Computed values

- CH2NH2* dissociation to CHNH2* + H* at the (111) surface of rhodium: rev-vdW-DF2 length of the breaking C-H bond in the transition state 1.55 Å, TS imaginary mode frequency with a frozen slab (absolute value) 801 cm-1, net charge on the adsorbate at the saddle point (Bader partitioning) -0.04 e, E_ZPE(TS) − E_ZPE(IS) -0.15 eV
- CH3C(O)NCH* + O* → CH3C(O)NC* + OH* step on the (0001) surface of Ru: rev-vdW-DF2 length of the breaking C-H bond in the transition state 1.50 Å, d_TS(H-O), forming bond 1.32 Å, TS imaginary mode frequency with a frozen slab (absolute value) 1587 cm-1, net charge on the adsorbate at the saddle point (Bader partitioning) -1.42 e, E_ZPE(TS) − E_ZPE(IS) -0.20 eV
- CH2CCH2* dissociation to CH2CCH* + H* at the (111) surface of molybdenum: rev-vdW-DF2 length of the breaking C-H bond in the transition state 1.46 Å, TS imaginary mode frequency with a frozen slab (absolute value) 815 cm-1, net charge on the adsorbate at the saddle point (Bader partitioning) -1.54 e, E_ZPE(TS) − E_ZPE(IS) -0.15 eV
- the reaction cyclo[C(CHCH)CHCHCHCH]* → cyclo[C(CHC)CHCHCHCH]* + H* on Ir(111): rev-vdW-DF2 length of the breaking C-H bond in the transition state 1.54 Å, TS imaginary mode frequency with a frozen slab (absolute value) 866 cm-1, net charge on the adsorbate at the saddle point (Bader partitioning) -0.43 e, E_ZPE(TS) − E_ZPE(IS) -0.15 eV